[DFT-PBE] TiHfS3Se in #156, neutral vacancy on the Se sublattice, 24-site supercell (remark: doubtful: the moment doesn't fit the electron count, so bands are partly filled on this k-mesh): net spin magnetization integrated over the cell = 1.128 Bohr magnetons, maximum spin magnetic moment on a single atom = 0.414 Bohr magnetons
[DFT (LDA)] Bi2SbSe3 in P-3m1, Ge substituting for Sb, 1 in 4: mean density of states in a window of roughly ±0.4 eV centred on EF = 0.533 states/eV per atom
[DFT-PBEsol] (100)-oriented CoTiSi surface in #62, 6.1 Å thick: vacuum work function = 4.70 eV
[DFT-PBE] BaSnO3 in I4/mcm (remark: doubtful): harmonic average of the effective mass of holes over crystal directions = 0.940 m₀
[DFT-PBE] GdLaO2S in #156, F at the O position (next to 3 Gd and 1 La), with 16.7% fluorine: net spin magnetization integrated over the cell = 20 Bohr magnetons, maximum spin magnetic moment on a single atom = 6.623 Bohr magnetons
[PET-MAD-S 1.6+D3(BJ) (machine-learned potential)] 2H-SnS2 in P-3m1: average volume per atom = 22.9 Å³/atom
[WC] B1 chromium nitride (remark: not the ground state): net spin moment = 1.08 μB per atom
[PBE+D3(BJ)] ZrSnS4 in P2/m, sheet, 2 layers: VBM depth below vacuum = 6.55 eV
[DFT-PBE] NbVO5 in Cm, (010) surface, 7.5 Å film: VBM depth below vacuum = 7.02 eV
[vdW-DF-cx] MoWSi4 in #70, Cr at the Mo position, 1 of 4 replaced: mean density of states in a window of roughly ±0.4 eV centred on EF = 0.132 states/eV per atom
[Stillinger-Weber (force field)] Cd5ZnS2Se4 in #146: θD from elastic constants = 280.7 K
[DFT-PBE] LiI in Fm-3m, (110) surface, 10.6 Å film: CBM depth below vacuum = 2.19 eV; vs measured: LiI (Fm-3m): electron affinity 1.4 eV
[rSCAN] barium iodide in #157, neutral Ba self-interstitial, Ba-rich case, periodic cell with 27 atoms (remark: doubtful: it includes the strain energy of another functional's geometry): formation energy E_f = 0.74 eV
[DFT-PBEsol] SiCO4 in #1: E_form = -1.89 eV/atom
[PET-OMat-S (machine-learned potential)] (010)-oriented ZnMnCdTe3 surface in #44, 8.8 Å thick: surface energy = 0.24 J/m2
[HSE06@PBE] rhombohedral BiAlO3 in R3c, (11-20) surface, 5.4 Å film: calculated direct gap Eg,dir = 3.789 eV
[DFT-r2SCAN] LuFeGaO4 in Cm (remark: doubtful): mean density of states in a window of roughly ±0.4 eV centred on EF = 0.401 states/eV per atom, spin polarization ratio near the Fermi energy = -94.60 %
[DFT-PBEsol] ScInN2 in R-3m: harmonic average of the effective mass of holes over crystal directions = 0.400 m₀, G_VRH = 110.1 GPa, Young's modulus (Voigt–Reuss–Hill average) = 277.8 GPa, elastic stiffness constant C11 = 385.1 GPa, elastic stiffness constant C12 = 112.8 GPa
[HSE06@PBE] MgPbO2 in P4/nmm, (100) surface, 6.0 Å film: calculated band gap Eg = 2.61 eV
[DFT-r2SCAN] Al2GaIn2Sb5 in #8, Sn at the In position, 1 of 6 replaced: ΔE_sub = 1.13 eV
[DFT-PBE] (11-20)-oriented Al2PAs surface in #160, 5.9 Å thick: calculated band gap Eg = 0.30 eV
[BLYP] (110)-oriented alpha-tantalum surface, 7.0 Å thick: surface energy = 1.79 J/m2; vs measured: Ta (bcc, Im-3m): mean surface energy 2.8 J/m²
[DFT-PBEsol] tetragonal BaNi2As2 in I4/mmm: mean density of states in a window of roughly ±0.2 eV centred on EF = 0.760 states/eV per atom
[PET-OMat-S (machine-learned potential)] ZrAsP in #26: E_form = -0.88 eV/atom